Calculated properties

Task: estimate the DFT-PBEsol result for trigonal Gd2CN2O2 [P-3m1] (biaxial ε∥ = -0.75%, (0001) plane) (remark: doubtful).
Answer: conduction-band effective mass 7.84 m_e

Q: What does r2SCAN+rVV10 give for C4Cl3CoO4Ge [R3]?
A: The conduction-band effective mass is 2.42 m_e.

Task: estimate the DFT-HSE06 result for orthorhombic perovskite potassium niobate (remark: doubtful: a reported test of magnetic order or of stability may not show what is said of it).
Answer: conduction-band effective mass 0.53 m_e

Task: estimate the PBEsol+D3(BJ) result for 2H delafossite silver aluminate (+2.25% [0001]/[11-20] shear strain).
Answer: conduction-band effective mass 0.49 m_e

Task: estimate the optPBE-vdW result for orthorhombic pentafluorophenylsilver [Cmcm].
Answer: conduction-band effective mass 1.51 m_e

Task: estimate the DFT-PBEsol result for BaAu2GeS2Se2 [P21212] (on the lattice of SrAu2GeS2Se2).
Answer: conduction-band effective mass 0.26 m_e

Q: What does HSE06+D3 give for COTe [R3m] (+2% uniaxial strain along [11-20]) (remark: doubtful)?
A: The conduction-band effective mass is 1.16 m_e.

Q: What does DFT-r2SCAN give for ScCsSe2O8 [P-3m1]?
A: The conduction-band effective mass is 0.67 m_e.